Calculated properties

| formula | space group | system | theory | remark | result |
|---|---|---|---|---|---|
| monoclinic SnHgSe2 | Cm | 2D form, layer count 2 | PBE+D3(BJ) | doubtful | ionization energy 5.42 eV |
| orthorhombic lead dibromide (PbBr2) | Cmce | 2D form, layer number N = 1 | DFT-LDA | - | ionization energy 7.13 eV |
| monoclinic SiGeO4 | P21 | - | DFT-LDA | - | theoretical smallest direct gap 4.411 eV |
| orthorhombic SnGeO4 | Cmmm | - | DFT-LDA | - | bulk modulus 218 GPa |
| monoclinic Mg2ClBr3 | P2/m | - | PBE+D3(BJ) | - | mean electron effective mass 0.31 m_e |
| monoclinic Sb2S2Te | Cm | - | r²SCAN+D4 | - | volume 27.0 Å³/atom |
| orthorhombic FePdNi | Imm2 | (010) facet, film 3.5 angstroms in thickness | DFT (PBEsol) | - | work function 4.69 eV |
| InAlN2 | R3m | - | PET-OMAD-S (machine-learned potential) | - | volume 12.9 Å³/atom |